DFT results

According to scalar-relativistic CCSD(T), the C–Sr pair (neutral atoms, isolated) (lowest electronic state found, head-on collision, vs. center-of-mass energy) (remark: not checked against measurements) has a distance of closest approach r<sub>0</sub> at E = 1 eV of 1.749 angstrom, a distance of closest approach r<sub>0</sub> at E = 3 eV of 1.550 angstrom, a distance of closest approach r<sub>0</sub> at E = 10 eV of 1.299 angstrom, a distance of closest approach r<sub>0</sub> at E = 30 eV of 1.067 angstrom, a distance of closest approach r<sub>0</sub> at E = 100 eV of 0.827 angstrom and a distance of closest approach r<sub>0</sub> at E = 300 eV of 0.602 angstrom.
According to scalar-relativistic Hartree-Fock, the Ne–Y pair (neutral atoms, isolated) (lowest electronic state found, head-on collision, vs. center-of-mass energy) (remark: not checked against measurements) has a distance of closest approach r<sub>0</sub> at E = 1000 eV of 0.4653 angstrom and a distance of closest approach r<sub>0</sub> at E = 3000 eV of 0.3034 angstrom.
At the scalar-relativistic ωB97M-V level, the Co–Lu pair (neutral atoms, isolated) (lowest electronic state found, head-on collision, vs. center-of-mass energy) (remark: not checked against measurements) shows a distance of closest approach r<sub>0</sub> at E = 1 eV of 1.745 angstrom, a distance of closest approach r<sub>0</sub> at E = 3 eV of 1.617 angstrom, a distance of closest approach r<sub>0</sub> at E = 10 eV of 1.445 angstrom, a distance of closest approach r<sub>0</sub> at E = 30 eV of 1.260 angstrom, a distance of closest approach r<sub>0</sub> at E = 100 eV of 1.037 angstrom and a distance of closest approach r<sub>0</sub> at E = 300 eV of 0.835 angstrom.
At the scalar-relativistic MP2 level, the Cs–Hg pair (neutral atoms, isolated) (lowest electronic state found, head-on collision, vs. center-of-mass energy) (remark: not checked against measurements) shows a distance of closest approach r<sub>0</sub> at E = 1 eV of 2.792 angstrom, a distance of closest approach r<sub>0</sub> at E = 3 eV of 2.399 angstrom, a distance of closest approach r<sub>0</sub> at E = 10 eV of 1.974 angstrom, a distance of closest approach r<sub>0</sub> at E = 30 eV of 1.638 angstrom, a distance of closest approach r<sub>0</sub> at E = 100 eV of 1.314 angstrom and a distance of closest approach r<sub>0</sub> at E = 300 eV of 1.051 angstrom.
According to scalar-relativistic CCSD(T), the H–Cs pair (neutral atoms, isolated) (lowest electronic state found, head-on collision, vs. center-of-mass energy) (remark: not checked against measurements) has a distance of closest approach r<sub>0</sub> at E = 1 eV of 1.596 angstrom, a distance of closest approach r<sub>0</sub> at E = 3 eV of 1.428 angstrom, a distance of closest approach r<sub>0</sub> at E = 10 eV of 1.141 angstrom, a distance of closest approach r<sub>0</sub> at E = 30 eV of 0.856 angstrom, a distance of closest approach r<sub>0</sub> at E = 100 eV of 0.580 angstrom and a distance of closest approach r<sub>0</sub> at E = 300 eV of 0.3731 angstrom.
According to scalar-relativistic ωB97M-V, an isolated pair of neutral Br and Kr atoms (lowest electronic state found, head-on collision, by centre-of-mass energy) (remark: not checked against measurements) has a distance of closest approach r<sub>0</sub> at E = 1000 eV of 0.620 angstrom and a distance of closest approach r<sub>0</sub> at E = 3000 eV of 0.4349 angstrom.
At the scalar-relativistic ωB97M-V level, an isolated pair of neutral I and Hg atoms (lowest electronic state found, head-on collision, by centre-of-mass energy) (remark: not checked against measurements) shows a distance of closest approach r<sub>0</sub> at E = 1 eV of 2.220 angstrom, a distance of closest approach r<sub>0</sub> at E = 3 eV of 2.070 angstrom, a distance of closest approach r<sub>0</sub> at E = 10 eV of 1.837 angstrom, a distance of closest approach r<sub>0</sub> at E = 30 eV of 1.583 angstrom, a distance of closest approach r<sub>0</sub> at E = 100 eV of 1.294 angstrom and a distance of closest approach r<sub>0</sub> at E = 300 eV of 1.043 angstrom.
According to scalar-relativistic MP2, an isolated pair of neutral S and Lu atoms (lowest electronic state found, head-on collision, by centre-of-mass energy) (remark: not checked against measurements; less sure, as one determinant describes the pair poorly) has a distance of closest approach r<sub>0</sub> at E = 100 eV of 1.039 angstrom.
According to scalar-relativistic r2SCAN, an isolated pair of neutral Cs and Tl atoms (lowest electronic state found, head-on collision, by centre-of-mass energy) (remark: not checked against measurements; lacks spin-orbit coupling, which matters here) has a distance of closest approach r<sub>0</sub> at E = 1 eV of 2.539 angstrom, a distance of closest approach r<sub>0</sub> at E = 3 eV of 2.308 angstrom, a distance of closest approach r<sub>0</sub> at E = 10 eV of 1.980 angstrom, a distance of closest approach r<sub>0</sub> at E = 30 eV of 1.660 angstrom and a distance of closest approach r<sub>0</sub> at E = 100 eV of 1.325 angstrom.
According to scalar-relativistic CCSD(T), the As–Bi pair (neutral atoms, isolated) (lowest electronic state found, head-on collision, vs. center-of-mass energy) (remark: not checked against measurements) has a distance of closest approach r<sub>0</sub> at E = 300 eV of 0.951 angstrom.
At the scalar-relativistic CCSD(T) level, the P–V pair (neutral atoms, isolated) (lowest electronic state found, head-on collision, vs. center-of-mass energy) (remark: not checked against measurements; less sure, as one determinant describes the pair poorly) shows a distance of closest approach r<sub>0</sub> at E = 30 eV of 1.168 angstrom.
At the scalar-relativistic LDA level, an isolated pair of neutral As and Ba atoms (lowest electronic state found, head-on collision, by centre-of-mass energy) (remark: not checked against measurements) shows a distance of closest approach r<sub>0</sub> at E = 1 eV of 2.025 angstrom, a distance of closest approach r<sub>0</sub> at E = 3 eV of 1.929 angstrom, a distance of closest approach r<sub>0</sub> at E = 10 eV of 1.736 angstrom, a distance of closest approach r<sub>0</sub> at E = 30 eV of 1.492 angstrom, a distance of closest approach r<sub>0</sub> at E = 100 eV of 1.193 angstrom and a distance of closest approach r<sub>0</sub> at E = 300 eV of 0.921 angstrom.
According to scalar-relativistic r2SCAN, an isolated pair of neutral Ar and Ga atoms (lowest electronic state found, head-on collision, by centre-of-mass energy) (remark: not checked against measurements) has a distance of closest approach r<sub>0</sub> at E = 1000 eV of 0.513 angstrom and a distance of closest approach r<sub>0</sub> at E = 3000 eV of 0.3408 angstrom.
According to scalar-relativistic MP2, an isolated pair of neutral Ne and Ta atoms (lowest electronic state found, head-on collision, by centre-of-mass energy) (remark: not checked against measurements) has a distance of closest approach r<sub>0</sub> at E = 1000 eV of 0.509 angstrom and a distance of closest approach r<sub>0</sub> at E = 3000 eV of 0.3487 angstrom.
At the scalar-relativistic LDA level, the Rb–Nb pair (neutral atoms, isolated) (lowest electronic state found, head-on collision, vs. center-of-mass energy) (remark: not checked against measurements) shows a distance of closest approach r<sub>0</sub> at E = 1 eV of 2.137 angstrom, a distance of closest approach r<sub>0</sub> at E = 3 eV of 1.950 angstrom, a distance of closest approach r<sub>0</sub> at E = 10 eV of 1.709 angstrom, a distance of closest approach r<sub>0</sub> at E = 30 eV of 1.456 angstrom, a distance of closest approach r<sub>0</sub> at E = 100 eV of 1.163 angstrom and a distance of closest approach r<sub>0</sub> at E = 300 eV of 0.902 angstrom.
According to scalar-relativistic MP2, the Ca–Ir pair (neutral atoms, isolated) (lowest electronic state found, head-on collision, vs. center-of-mass energy) (remark: not checked against measurements; lacks spin-orbit coupling, which matters here; far from CCSD(T), as second order isn't enough) has a distance of closest approach r<sub>0</sub> at E = 1 eV of 1.689 angstrom, a distance of closest approach r<sub>0</sub> at E = 3 eV of 1.619 angstrom and a distance of closest approach r<sub>0</sub> at E = 10 eV of 1.481 angstrom.
At the scalar-relativistic r2SCAN level, the Ga–Lu pair (neutral atoms, isolated) (lowest electronic state found, head-on collision, vs. center-of-mass energy) (remark: not checked against measurements) shows a distance of closest approach r<sub>0</sub> at E = 1000 eV of 0.655 angstrom and a distance of closest approach r<sub>0</sub> at E = 3000 eV of 0.4789 angstrom.
According to scalar-relativistic LDA, the Fe–Kr pair (neutral atoms, isolated) (lowest electronic state found, head-on collision, vs. center-of-mass energy) (remark: not checked against measurements) has a distance of closest approach r<sub>0</sub> at E = 1000 eV of 0.571 angstrom and a distance of closest approach r<sub>0</sub> at E = 3000 eV of 0.3959 angstrom.
At the scalar-relativistic PBE0 level, the B–S pair (neutral atoms, isolated) (lowest electronic state found, head-on collision, vs. center-of-mass energy) (remark: not checked against measurements) shows a distance of closest approach r<sub>0</sub> at E = 1000 eV of 0.283 angstrom and a distance of closest approach r<sub>0</sub> at E = 3000 eV of 0.1561 angstrom.
At the scalar-relativistic LDA level, the Ag–W pair (neutral atoms, isolated) (lowest electronic state found, head-on collision, vs. center-of-mass energy) (remark: not checked against measurements) shows a distance of closest approach r<sub>0</sub> at E = 300 eV of 0.959 angstrom, a distance of closest approach r<sub>0</sub> at E = 1000 eV of 0.728 angstrom and a distance of closest approach r<sub>0</sub> at E = 3000 eV of 0.536 angstrom.
According to scalar-relativistic CCSD(T), the Sc–Pb pair (neutral atoms, isolated) (lowest electronic state found, head-on collision, vs. center-of-mass energy) (remark: not checked against measurements; lacks spin-orbit coupling, which matters here) has a distance of closest approach r<sub>0</sub> at E = 1 eV of 2.166 angstrom, a distance of closest approach r<sub>0</sub> at E = 3 eV of 2.004 angstrom, a distance of closest approach r<sub>0</sub> at E = 10 eV of 1.753 angstrom, a distance of closest approach r<sub>0</sub> at E = 30 eV of 1.486 angstrom and a distance of closest approach r<sub>0</sub> at E = 100 eV of 1.169 angstrom.
At the scalar-relativistic CCSD(T) level, the Ar–Cr pair (neutral atoms, isolated) (lowest electronic state found, head-on collision, vs. center-of-mass energy) (remark: not checked against measurements) shows a distance of closest approach r<sub>0</sub> at E = 1 eV of 2.163 angstrom, a distance of closest approach r<sub>0</sub> at E = 3 eV of 1.857 angstrom, a distance of closest approach r<sub>0</sub> at E = 30 eV of 1.244 angstrom, a distance of closest approach r<sub>0</sub> at E = 100 eV of 0.933 angstrom, a distance of closest approach r<sub>0</sub> at E = 300 eV of 0.706 angstrom and a distance of closest approach r<sub>0</sub> at E = 1000 eV of 0.4781 angstrom.
At the scalar-relativistic LDA level, the Sc–Au pair (neutral atoms, isolated) (lowest electronic state found, head-on collision, vs. center-of-mass energy) (remark: not checked against measurements) shows a distance of closest approach r<sub>0</sub> at E = 1 eV of 1.780 angstrom, a distance of closest approach r<sub>0</sub> at E = 3 eV of 1.708 angstrom, a distance of closest approach r<sub>0</sub> at E = 10 eV of 1.551 angstrom, a distance of closest approach r<sub>0</sub> at E = 30 eV of 1.343 angstrom, a distance of closest approach r<sub>0</sub> at E = 100 eV of 1.088 angstrom and a distance of closest approach r<sub>0</sub> at E = 300 eV of 0.860 angstrom.
According to scalar-relativistic r2SCAN, an isolated pair of neutral Y and Rh atoms (lowest electronic state found, head-on collision, by centre-of-mass energy) (remark: not checked against measurements) has a distance of closest approach r<sub>0</sub> at E = 1000 eV of 0.670 angstrom and a distance of closest approach r<sub>0</sub> at E = 3000 eV of 0.475 angstrom.